Simulation summary

Formula; Case; Method; Remark; Result
Al(NMe2)3 adsorbed on TiN(111), with a full layer of NH in the places of the next N; coverage 1.08 per nm², intact; vdW-DF2; "not checked against measurements; an idealized termination; counts from the monomer, though the vapour can be largely dimers"; adsorption energy (negative if bound) -0.44 eV
acetic acid adsorbed on bare Ge(100), with buckled dimers (p(2×2)); coverage 0.78 per nm², intact; rev-vdW-DF2//r²SCAN+rVV10; the same calculation in r2SCAN+rVV10 missed its lab check; adsorption energy (negative if bound) -0.76 eV
chd adsorbed on Si-terminated Mo3Si(110); chd: 1,3-cyclohexadiene; RPBE//rev-vdW-DF2; the same calculation in rev-vdW-DF2 missed its lab check; "adsorption energy (negative if bound) -0.10 eV; formation energy (against CH4(g) and H2(g)) 7.16 eV"
HfCl4 adsorbate on the clean (110) face of rutile-structured TiO2; coverage 0.87 per nm², intact; rev-vdW-DF2//r²SCAN+rVV10; "not checked against measurements; depends on the slab's thickness; at best metastable, as a reacted form is lower in r2SCAN+rVV10"; adsorption energy (negative if bound) -1.80 eV
GeH4 on the bare aluminum (111) surface; coverage 0.91 per nm², intact; r²SCAN+rVV10; this method missed its lab check; adsorption energy (negative if bound) -0.20 eV
CH2CHCHCH2 adsorbed on the Mo (110) facet; -; r²SCAN+rVV10//rev-vdW-DF2; the same calculation in rev-vdW-DF2 missed its lab check; "adsorption energy (negative if bound) -3.27 eV; formation energy (against CH4(g) and H2(g)) 2.08 eV"
MoO2Cl2 on hydroxylated wz-ZnO(0001) with 5.6 nm⁻² bridging OH; coverage 0.92 per nm², intact; rev-vdW-DF2//r²SCAN+rVV10; "not checked against measurements; partly dissociated, with a bond stretched by over 18%; the slab has an unscreened polarization field; a bond of the surface opens"; adsorption energy (negative if bound) -3.20 eV
SiMe3(OMe) adsorbed on bare cubic TaN(100), distorted; coverage 0.65 per nm², intact; rev-vdW-DF2; "the same calculation in r2SCAN+rVV10 missed its lab check; the thin slab distorts; the surface is metastable, as it has a lower form; at best metastable, as a reacted form is lower in r2SCAN+rVV10"; adsorption energy (negative if bound) -1.00 eV
ethanethiol molecule adsorbed on the clean (10-10) surface of AlN; coverage 1.08 per nm², intact; rev-vdW-DF2//r²SCAN+rVV10; "not checked against measurements; at best metastable, as a reacted form is lower in r2SCAN+rVV10"; adsorption energy (negative if bound) -1.31 eV
C2H6 adsorbed on the (0001) face of β-Si3N4 carrying 6.0 × 10¹⁴ cm⁻² NH2 and 6.0 × 10¹⁴ cm⁻² NH; coverage 0.67 per nm², intact; ωB97M-V//r²SCAN+rVV10; not checked against measurements; adsorption energy (negative if bound) -0.24 eV
SiH3OC(CH3)(CHC(CH3)(O)) on Ni(111); -; rev-vdW-DF2; "this method missed its lab check; a lower, chelated state may have been missed; some starts fell apart, so it may be short-lived"; "adsorption energy (negative if bound) -0.81 eV; formation energy (against CH4(g), H2O(g), SiH4(g) and H2(g)) 4.34 eV"
BH3 adsorbed on Ru(10-15); -; optB88-vdW//rev-vdW-DF2; the same calculation in rev-vdW-DF2 missed its lab check; adsorption energy (negative if bound) -2.63 eV
CH2CH2CH2CH2CH2CH2CH2CH2 ring adsorbed on Rh(111); -; r²SCAN+rVV10//rev-vdW-DF2; "the same calculation in rev-vdW-DF2 missed its lab check; the slab's lower magnetic state isn't used"; "adsorption energy (negative if bound) -1.13 eV; formation energy (against CH4(g) and H2(g)) 5.05 eV"
hexafluorobutadiene adsorbed on Si(111), with one CH3 on each top Si atom; coverage 0.87 per nm², intact; HSE06-D3//r²SCAN+rVV10; not checked against measurements; adsorption energy (negative if bound) -0.28 eV
1,2,4-triazole adsorbed on amorphous Al2O3 with 7.2 OH per nm²; coverage 0.90 per nm², intact; RPBE-D3//r²SCAN+rVV10; "not checked against measurements; one small patch, and a learned potential made the glass; the surface is metastable, as it has a lower form"; adsorption energy (negative if bound) -1.36 eV
AlMe3 adsorbed on bare GaP(110); coverage 0.80 per nm², intact; HSE06-D3//r²SCAN+rVV10; "the same calculation in r2SCAN+rVV10 missed its lab check; counts from the monomer, though the vapour can be largely dimers"; adsorption energy (negative if bound) -1.59 eV
atomic O adsorbed on fluorinated monoclinic HfO2(-111), with 18.3 F per nm²; coverage 0.76 per nm²; rev-vdW-DF2//r²SCAN+rVV10; "not checked against measurements; the surface is metastable, as it has a lower form; a bond of the surface opens"; "adsorption energy (negative if bound) -2.04 eV; adsorption energy (against half a free O2 molecule) 1.04 eV"
Ir(CH2CHCH2)(CO)3 adsorbed on the Ir (211) facet; -; r²SCAN+rVV10//rev-vdW-DF2; "the same calculation in rev-vdW-DF2 missed its lab check; some starts fell apart, so it may be short-lived"; "adsorption energy (negative if bound) -4.72 eV; formation energy (against Ir(s), CH4(g), H2O(g) and H2(g)) 6.18 eV"
EtCOOH adsorbed on amorphous SiO2 with 4.1 OH per nm²; coverage 0.69 per nm², intact; HSE06-D3//r²SCAN+rVV10; "the same calculation in r2SCAN+rVV10 missed its lab check; one small patch, and a learned potential made the glass; the surface is metastable, as it has a lower form"; adsorption energy (negative if bound) -1.21 eV
N2 surface species on a RuAl(100) slab with aluminum termination; -; rev-vdW-DF2; this method missed its lab check; "adsorption energy (negative if bound) -0.72 eV; formation energy (against NH3(g) and H2(g)) 0.97 eV"
SiH4 adsorbed on GaAs(100)-(2×2), ending in As-S pairs; coverage 0.78 per nm², intact; ωB97M-V//r²SCAN+rVV10; not checked against measurements; adsorption energy (negative if bound) -0.37 eV
GaEt3 adsorbed on bare Ti(0001); coverage 0.84 per nm², intact; r²SCAN+rVV10; "this method missed its lab check; the slab's magnetism is unchecked; the slab's magnetism is probably much exaggerated; at best metastable, as a reacted form is lower in r2SCAN+rVV10"; adsorption energy (negative if bound) -2.36 eV
atomic F adsorbed on InP(100)-(2×2), ending in P dimers with one H each; coverage 0.72 per nm²; ωB97M-V//r²SCAN+rVV10; "not checked against measurements; a bond of the surface opens"; "adsorption energy (negative if bound) -3.24 eV; adsorption energy (against half a free F2 molecule) -2.43 eV"
atomic N adsorbed on a free sheet of graphene; coverage 0.77 per nm²; RPBE-D3//r²SCAN+rVV10; not checked against measurements; "adsorption energy (negative if bound) -0.60 eV; adsorption energy (against half a free N2 molecule) 4.46 eV"
SiHI3 on Si-terminated hexagonal MoSi2(10-11); -; optB88-vdW//rev-vdW-DF2; the same calculation in rev-vdW-DF2 missed its lab check; "adsorption energy (negative if bound) -0.83 eV; formation energy (against HI(g), SiH4(g) and H2(g)) -2.89 eV"
trimethylgallium molecule adsorbed on the bare (100) surface of MgO; coverage 0.71 per nm², intact; HSE06-D3//r²SCAN+rVV10; not checked against measurements; adsorption energy (negative if bound) -1.64 eV
NO adsorbed on the (010) surface of NiSi with mixed Ni/Si termination (lattice parameters b < a < c); -; r²SCAN+rVV10//rev-vdW-DF2; the same calculation in rev-vdW-DF2 missed its lab check; "adsorption energy (negative if bound) -2.76 eV; formation energy (against NH3(g), H2O(g) and H2(g)) 1.70 eV"
AlCl3 on the pristine TiO2-terminated (001) surface of tetragonal SrTiO3; coverage 0.83 per nm², intact; ωB97M-V//r²SCAN+rVV10; "not checked against measurements; partly dissociated, with a bond stretched by over 18%; the real surface's reconstruction is left out; counts from the monomer, though the vapour can be largely dimers"; adsorption energy (negative if bound) -4.16 eV
adsorbed H2O on clean In0.5Ga0.5As(110); coverage 0.69 per nm², intact; HSE06-D3//r²SCAN+rVV10; "the same calculation in r2SCAN+rVV10 missed its lab check; the alloy is an ordered stand-in"; adsorption energy (negative if bound) -0.87 eV
HF on Al/Ni-terminated NiAl(110); -; optB88-vdW//rev-vdW-DF2; the same calculation in rev-vdW-DF2 missed its lab check; adsorption energy (negative if bound) -0.24 eV
atomic Cl adsorbed on bare C54-TiSi2(001); coverage 0.64 per nm²; RPA@PBEsol//r²SCAN+rVV10; "not checked against measurements; the clean slab may have lower forms; the thin slab distorts; the surface is metastable, as it has a lower form; a bond of the surface opens"; adsorption energy (negative if bound) -3.83 eV
AlMe3 adsorbed on bare 4H-SiC(11-20); coverage 0.93 per nm², intact; RPA+rSE@PBEsol//r²SCAN+rVV10; "not checked against measurements; counts from the monomer, though the vapour can be largely dimers"; adsorption energy (negative if bound) -3.03 eV